First-principles data

amorphous oxide with a metal composition of In:Ga:Zn = 3:2:1, Ga atom (bonded to 4 O; 3.75 Å from the defect) at an O vacancy (charge +2; the missing O was bonded to 2 In, 1 Ga and 1 Zn; nearest metals Zn at 2.5 Å, In at 2.8 Å, Ga at 2.8 Å, In at 3.3 Å and In at 3.5 Å)
functional: HSE06 on r2SCAN geometries
remark: such values missed their lab check; a learned potential made the glass; includes a lasting rearrangement of the glass
C_Q (e²qQ/h) of ⁷¹Ga: -16.0 MHz

InGaZnO<sub>4</sub> (amorphous, quench rate = 270 K/ps), Ga atom (bonded to 4 O; 2.69 Å from the defect) at interstitial H (charge +1; as a hydroxyl; nearest metals Ga at 2.3 Å, Ga at 2.7 Å, Zn at 2.7 Å, In at 2.8 Å and Zn at 3.0 Å)
functional: r2SCAN meta-GGA
remark: such values missed their lab check; a learned potential made the glass
C_Q (e²qQ/h) of ⁷¹Ga: 18.4 MHz
asymmetry parameter η of the electric field gradient tensor: 0.78

amorphous oxide with a metal composition of In:Ga:Zn = 1:4:1, Ga atom (bonded to 4 O at 1.82 to 1.88 Å), pristine, quenched model 2
functional: HSE06 on r2SCAN geometries
remark: such values missed their lab check; a learned potential made the glass
C_Q (e²qQ/h) of ⁷¹Ga: 15.1 MHz

amorphous oxide with a metal composition of In:Ga:Zn = 1:3:2, Ga atom (bonded to 4 O; 3.81 Å from the defect) at an O vacancy (charge +2; the missing O was bonded to 1 In and 2 Ga; nearest metals Ga at 2.3 Å, In at 2.3 Å, Ga at 2.8 Å, Ga at 3.2 Å and Ga at 3.2 Å)
functional: HSE06 on r2SCAN geometries
remark: such values missed their lab check; a learned potential made the glass; the sign means little, as η is near 1
C_Q (e²qQ/h) of ⁷¹Ga: 18.8 MHz

amorphous oxide with a metal composition of In:Ga:Zn = 1:3:6, Ga atom (bonded to 4 O; 2.56 Å from the defect) at interstitial H (charge -1; as a hydroxyl; nearest metals Zn at 2.4 Å, Zn at 2.5 Å, Zn at 2.6 Å, Ga at 2.6 Å and Zn at 3.0 Å)
functional: LAK on r2SCAN geometries
remark: such values missed their lab check; a learned potential made the glass; metals trap two of the electrons, and in HSE06 such forms are almost never as stable as charge +1; includes a lasting rearrangement of the glass
C_Q (e²qQ/h) of ⁷¹Ga: 15.9 MHz

amorphous oxide of Ga and Zn in the atomic ratio 5:1, Ga atom (bonded to 5 O at 1.84 to 2.25 Å), pristine, quenched model 1
functional: r2SCAN with semicore states
remark: such values missed their lab check; a learned potential made the glass
C_Q (e²qQ/h) of ⁷¹Ga: 18.6 MHz

amorphous oxide with a metal composition of In:Ga:Zn = 4:2:3, Ga atom (bonded to 4 O; 2.80 Å from the defect) at interstitial H (charge -1; as H on metal; nearest metals In at 1.9 Å, Ga at 2.0 Å, Ga at 2.1 Å, Ga at 2.8 Å and Zn at 3.4 Å)
functional: r2SCAN meta-GGA
remark: such values missed their lab check; a learned potential made the glass; usually not the lowest form at this charge
C_Q (e²qQ/h) of ⁷¹Ga: 16.3 MHz
asymmetry parameter η of the electric field gradient tensor: 0.58

amorphous oxide with a metal composition of In:Ga:Zn = 1:2:1, Ga atom (bonded to 4 O; 3.67 Å from the defect) at interstitial H (charge +1; as a hydroxyl; nearest metals Zn at 2.5 Å, Zn at 2.5 Å, Zn at 2.5 Å, Ga at 3.2 Å and Ga at 3.2 Å)
functional: r2SCAN meta-GGA
remark: such values missed their lab check; a learned potential made the glass; the sign means little, as η is near 1
C_Q (e²qQ/h) of ⁷¹Ga: 12.4 MHz
asymmetry parameter η of the electric field gradient tensor: 0.94